DFT results

At the LDA level, a neutral vacancy on the Cd sublattice in Mg$_2$CdZnO$_4$ (P3m1, no. 156) (32-atom cell) shows a mean radial displacement of the defect's first coordination shell (positive outward) of 0.060 Å and a displacement d$_{max}$ of the most displaced host atom of 0.249 Å. According to rev-vdW-DF2, a 2D slab of TaMoS$_4$ (Cm, no. 8) (2 layers) has an electron work function of 6.19 eV. At the PBE level, a MoFePtNi(110) slab (P4mm, no. 99) (3.8 Å film) shows an electron work function of 4.70 eV. At the r2SCAN+D3(BJ) level, a 2D slab of GeSSe (P3m1, no. 156) (1 layer) shows a calculated electronic band gap of 0.40 eV. At the MACE-MPA-0 (machine-learned potential) level, Cd$_2$Sn$_3$O$_8$ (C2/m, no. 12) shows an average volume per atom of 14.2 Å³/atom. According to PBE+D4, an ordered Cs$_{0.5}$Rb$_{0.5}$O(100) slab (Imm2, no. 44) (4.2 Å film) has a calculated minimum vertical band gap of 0.910 eV. According to HSE06, a neutral vacancy on the Se sublattice in a sheet of palladium(II) selenite (20-atom cell) (remark: doubtful) has an ionization potential (IP) of 6.87 eV. At the WC level, Pb incorporated on the In sublattice (site 2 of 2) in In$_5$GaN$_6$ (P31m, no. 157) (1 in 15) shows a calculated largest gap near E$_F$ of 0.269 eV and a calculated HOMO-LUMO energy gap ΔE$_{HL}$ of 0.000 eV. According to r2SCAN, S incorporated on the N sublattice in rocksalt hafnium mononitride (Fm$\bar{3}$m, no. 225) (1 in 27) (remark: doubtful) has an energy of substitution of 3.04 eV. According to PBEsol, GaAl$_2$P$_2$As (Cm, no. 8) has a transverse elastic wave velocity in the polycrystal of 3.646 km/s and a Debye temperature derived from elastic moduli of 436.7 K. According to PBE, an alpha-diplatinum silicide(100) slab (4.0 Å film) has a surface energy γ of 1.47 J/m2. According to PBEsol, TiAgAl$_2$ (P4/mmm, no. 123) has a lowest optical phonon frequency at Γ (imaginary shown as negative) of 97.74 cm⁻¹. At the PBE level, GdLaPd$_2$Sb$_4$ (P4mm, no. 99) shows a near-Fermi-level density of states (DOS, window half-width ≈ 0.4 eV) of 0.686 states/eV per atom, a spin polarization around the Fermi energy of -14.68 % and a highest spin magnetic moment among all atomic sites of 6.762 Bohr magnetons. At the rev-vdW-DF2 level, neutral antisite Te on the S sublattice in Ge$_4$SSe$_2$Te (Pm, no. 6) (32-atom cell) shows a mean radial displacement of the defect's first coordination shell (positive outward) of 0.251 Å and a displacement d$_{max}$ of the most displaced host atom of 0.313 Å. According to PBEsol, a neutral Si vacancy (site 1 of 2) in GeSi2N4 (Cc) (28-atom cell, from the pure elements) has a formation energy of 10.45 eV. At the LDA (VWN) level, a (11$\bar{2}$0)-oriented film of titanium mononitride (about 7 Å thick) shows a calculated electronic band gap of 0.00 eV. According to r2SCAN+rVV10, a neutral vacancy on the Si sublattice (site 5 of 5) in ordered Sn$_{0.375}$Si$_{0.625}$ (R3m, no. 160) (32-atom cell, Si-rich) (remark: doubtful: it includes the strain energy of another functional's geometry) has a formation energy of 1.84 eV. At the AM05 level, a neutral vacancy on the Ge sublattice in Si$_4$Ge$_3$C (P$\bar{4}$3m, no. 215) (32-atom cell, from the pure elements) (remark: doubtful: it includes the strain energy of another functional's geometry) shows a formation energy of 2.31 eV. According to MS2, Ga$_2$AlPAs$_2$ (Pm, no. 6) has a calculated largest gap near E$_F$ of 1.539 eV and a calculated HOMO-LUMO energy gap ΔE$_{HL}$ of 1.539 eV. At the WC level, a TiWNi$_4$(100) slab (C2/m, no. 12) (3.9 Å film) shows an electron work function of 4.33 eV. At the HSE06 level, the (110) surface of zinc-blende SiGe (F-43m) (9.9 Å film, hydrogen-capped) shows an ionization potential (IP) of 4.97 eV. At the BLYP level, an In$_2$GaAlN$_4$(010) slab (Cm, no. 8) (8.4 Å film) shows a calculated electronic band gap of 0.93 eV. According to PBE, Pb substituting for In in InBN2 (P-4m2) (1 in 8) has an energy of substitution of 2.77 eV. At the PBEsol level, Na$_2$MgSeS (I2$_1$2$_1$2$_1$, no. 24) shows a ΔE$_f$ of -1.08 eV atom⁻¹.